- P42/nmc-phase ZrO₂ whose cation sites are 12.5% Al and whose O sites are 3.12% vacant, the vacancies compensating the dopant, polar-phase (001) in-plane lattice, ε∥ = -2%, this phase in its lowest-energy epitaxial orientation, single quasirandom Zr₂₈Al₄O₆₂ supercell: r2SCAN+rVV10 (remark: not checked against measurements; the tetragonal cell is distorted, and is tetragonal only on average) mean electronic dielectric constant 4.84
- polar orthorhombic (Pca21) Hf0.5Zr0.5O2 with Sc on 6.25% of the cation sites and P on 6.25% of the cation sites, stress-free, one quasi-random Hf14Zr14Sc2P2O64 cell: r2SCAN+rVV10 (remark: not checked against measurements) mean electronic dielectric constant 4.77
- tetragonal Hf₀.₅Zr₀.₅O₂:Zn,W (P42/nmc, 6.25% Zn and 6.25% W relative to all cations), zero external stress, random alloy modelled by one Hf₁₄Zr₁₄Zn₂W₂O₆₄ SQS: HSE (remark: not checked against measurements; the tetragonal cell is distorted, and is tetragonal only on average; the cell is held, and may deform if free) mean electronic dielectric constant 4.55
- P42/nmc-phase ZrO₂ whose cation sites are 12.5% Gd and whose O sites are 3.12% vacant, the vacancies compensating the dopant, polar-phase (001) in-plane lattice, ε∥ = +2%, this phase in its lowest-energy epitaxial orientation, single quasirandom Zr₂₈Gd₄O₆₂ supercell: r2SCAN+rVV10 (remark: not checked against measurements; the tetragonal cell is distorted, and is tetragonal only on average) mean electronic dielectric constant 4.80
- Si-alloyed polar Pca2₁ Hf₀.₂₅Zr₀.₇₅O₂ with Si on 6.25% of cation sites, zero external stress, random alloy modelled by one Zr₂₃Hf₇Si₂O₆₄ SQS: r²SCAN (remark: not checked against measurements; a more distorted form of the stress-free polar phase is lower) mean electronic dielectric constant 4.85
- polar o-Hf₀.₇₅Zr₀.₂₅O₂ with 6.25% of the cations replaced by Ba and 3.12% of the O sites left vacant as compensation, zero external stress, random alloy modelled by one Hf₂₃Zr₇Ba₂O₆₂ SQS: r²SCAN (remark: not checked against measurements) mean electronic dielectric constant 4.72
- P21/c monoclinic phase of Hf₀.₅Zr₀.₅O₂ with Sc dopants on 9.38% of cation sites and P co-dopants on 9.38%, zero external stress, random alloy modelled by one Hf₁₃Zr₁₃Sc₃P₃O₆₄ SQS: GGA-PBEsol (remark: not checked against measurements) mean electronic dielectric constant 4.83
- P21/c monoclinic phase of ZrO₂ with Mg dopants on 6.25% of cation sites and Nb co-dopants on 12.5%, zero external stress, random alloy modelled by one Zr₂₆Nb₄Mg₂O₆₄ SQS: r2SCAN+rVV10 (remark: not checked against measurements) mean electronic dielectric constant 4.98
- P42/nmc-phase HfO₂ whose cation sites are 6.25% Lu and whose O sites are 1.56% vacant, the vacancies compensating the dopant, polar-phase (111) in-plane lattice, ε∥ = -2%, this phase in its lowest-energy epitaxial orientation, single quasirandom Hf₃₀Lu₂O₆₃ supercell: r²SCAN (remark: not checked against measurements; the tetragonal cell is distorted, and is tetragonal only on average) mean electronic dielectric constant 4.61
- P21/c monoclinic phase of ZrO₂ with La dopants on 12.5% of cation sites and W co-dopants on 6.25%, zero external stress, random alloy modelled by one Zr₂₆La₄W₂O₆₄ SQS: GGA-PBEsol (remark: not checked against measurements; the monoclinic phase is strongly distorted) mean electronic dielectric constant 5.32
- Tb-doped monoclinic HfO₂ (P21/c) with Tb on 18.8% of cation sites and charge-compensating vacancies on 4.69% of O sites, zero external stress, random alloy modelled by one Hf₂₆Tb₆O₆₁ SQS: HSE (remark: not checked against measurements) mean electronic dielectric constant 4.12
- P21/c monoclinic phase of HfO₂ with Ca dopants on 3.12% of cation sites and W co-dopants on 3.12%, zero external stress, random alloy modelled by one Hf₃₀CaWO₆₄ SQS: r2SCAN+rVV10 (remark: not checked against measurements) mean electronic dielectric constant 4.64
- Pca2₁ Hf₀.₅Zr₀.₅O₂ with 6.25% Al on cation sites and 3.12% F on anion sites, zero external stress, random alloy modelled by one Hf₁₅Zr₁₅Al₂O₆₂F₂ SQS: r²SCAN (remark: not checked against measurements) mean electronic dielectric constant 4.71
- tetragonal P42/nmc HfO₂ co-doped with La on 6.25% of cation sites and H on 3.12% of anion sites, zero external stress, random alloy modelled by one Hf₃₀La₂O₆₂H₂ SQS: r²SCAN (remark: not checked against measurements; the tetragonal cell is distorted, and is tetragonal only on average) mean electronic dielectric constant 4.74
- Ba- and Ta-codoped o-HfO₂ (Pca2₁), Ba at 3.12% and Ta at 6.25% of the cation sublattice, zero external stress, random alloy modelled by one Hf₂₉Ta₂BaO₆₄ SQS: DFT-LDA (remark: not checked against measurements) mean electronic dielectric constant 5.23
- monoclinic (P21/c) Hf0.5Zr0.5O2 with Gd on 12.5% of the cation sites and F on 6.25% of the anion sites, stress-free, one quasi-random Hf14Zr14Gd4O60F4 cell: r2SCAN+rVV10 (remark: not checked against measurements) mean electronic dielectric constant 4.53
- Si-alloyed polar Pca2₁ Hf₀.₂₅Zr₀.₇₅O₂ with Si on 3.12% of cation sites, zero external stress, random alloy modelled by one Zr₂₄Hf₇SiO₆₄ SQS: HSE (remark: not checked against measurements) mean electronic dielectric constant 4.58
- tetragonal Hf₀.₅Zr₀.₅O₂:Ge,Ce (P42/nmc, 6.25% Ge and 6.25% Ce relative to all cations), zero external stress, random alloy modelled by one Hf₁₄Zr₁₄Ge₂Ce₂O₆₄ SQS: r²SCAN (remark: not checked against measurements; the tetragonal cell is distorted, and is tetragonal only on average) mean electronic dielectric constant 4.98
- P42/nmc-phase Hf₀.₅Zr₀.₅O₂ whose cation sites are 6.25% Na and whose O sites are 4.69% vacant, the vacancies compensating the dopant, zero external stress, random alloy modelled by one Hf₁₅Zr₁₅Na₂O₆₁ SQS: DFT-LDA (remark: not checked against measurements; the tetragonal cell is distorted, and is tetragonal only on average) mean electronic dielectric constant 5.17
- t-HfO₂ (space group P42/nmc) co-doped with 3.12% La and 3.12% Y on cation sites plus 1.56% compensating V_O per O site, zero external stress, random alloy modelled by one Hf₃₀LaYO₆₃ SQS: HSE (remark: not checked against measurements; the tetragonal cell is distorted, and is tetragonal only on average) mean electronic dielectric constant 4.39
- Pca2₁ Hf₀.₅Zr₀.₅O₂ with 12.5% La on cation sites and 6.25% F on anion sites, zero external stress, random alloy modelled by one Hf₁₄Zr₁₄La₄O₆₀F₄ SQS: GGA-PBEsol (remark: not checked against measurements) mean electronic dielectric constant 5.10
- tetragonal P42/nmc ZrO₂ with Sn substituting 6.25% of the cations, polar-phase (111) in-plane lattice, ε∥ = 0%, this phase in its lowest-energy epitaxial orientation, single quasirandom Zr₃₀Sn₂O₆₄ supercell: DFT-LDA (remark: not checked against measurements) mean electronic dielectric constant 5.55
- Mg- and W-codoped o-HfO₂ (Pca2₁), Mg at 6.25% and W at 6.25% of the cation sublattice, zero external stress, random alloy modelled by one Hf₂₈Mg₂W₂O₆₄ SQS: DFT-LDA (remark: not checked against measurements) mean electronic dielectric constant 5.27
- P21/c monoclinic phase of ZrO₂ with Sc dopants on 12.5% of cation sites and Mo co-dopants on 6.25%, zero external stress, random alloy modelled by one Zr₂₆Sc₄Mo₂O₆₄ SQS: r²SCAN (remark: not checked against measurements) mean electronic dielectric constant 5.05
- La-doped polar orthorhombic HfO₂ (Pca2₁) with La on 6.25% of cation sites, compensating vacancies on 1.56% of O sites, and the dopants filling adjacent cation planes normal to b in turn, Hf₃₀La₂O₆₃ periodic cell, no epitaxial constraint, relaxed lattice: DFT-LDA (remark: not checked against measurements) mean electronic dielectric constant 5.14
- t-Hf₀.₅Zr₀.₅O₂ (space group P42/nmc) co-doped with 12.5% Gd and 6.25% Si on cation sites plus 3.12% compensating V_O per O site, zero external stress, random alloy modelled by one Hf₁₃Zr₁₃Gd₄Si₂O₆₂ SQS: GGA-PBEsol (remark: not checked against measurements; the tetragonal cell is distorted, and is tetragonal only on average) mean electronic dielectric constant 5.12
- monoclinic (P21/c) HfO2 with Sc on 12.5% of the cation sites and Mo on 6.25% of the cation sites, stress-free, one quasi-random Hf26Sc4Mo2O64 cell: HSE (remark: not checked against measurements) mean electronic dielectric constant 4.43
- P42/nmc-phase Hf₀.₇₅Zr₀.₂₅O₂ whose cation sites are 6.25% Ca and whose O sites are 3.12% vacant, the vacancies compensating the dopant, zero external stress, random alloy modelled by one Hf₂₃Zr₇Ca₂O₆₂ SQS: r2SCAN+rVV10 (remark: not checked against measurements; the tetragonal cell is distorted, and is tetragonal only on average) mean electronic dielectric constant 4.71
- t-Hf₀.₅Zr₀.₅O₂ (space group P42/nmc) co-doped with 6.25% Gd and 3.12% Ti on cation sites plus 1.56% compensating V_O per O site, zero external stress, random alloy modelled by one Zr₁₅Hf₁₄Gd₂TiO₆₃ SQS: GGA-PBEsol (remark: not checked against measurements) mean electronic dielectric constant 5.37
- Y- and V-codoped o-HfO₂ (Pca2₁), Y at 6.25% and V at 6.25% of the cation sublattice, zero external stress, random alloy modelled by one Hf₂₈Y₂V₂O₆₄ SQS: DFT-LDA (remark: not checked against measurements) mean electronic dielectric constant 5.46
- Sc- and P-codoped o-HfO₂ (Pca2₁), Sc at 3.12% and P at 3.12% of the cation sublattice, zero external stress, random alloy modelled by one Hf₃₀ScPO₆₄ SQS: HSE (remark: not checked against measurements) mean electronic dielectric constant 4.35
- ZrO₂ in the monoclinic P21/c phase, Y substituting on 6.25% of cation sites and H on 3.12% of anion sites, zero external stress, random alloy modelled by one Zr₃₀Y₂O₆₂H₂ SQS: GGA-PBEsol (remark: not checked against measurements) mean electronic dielectric constant 5.24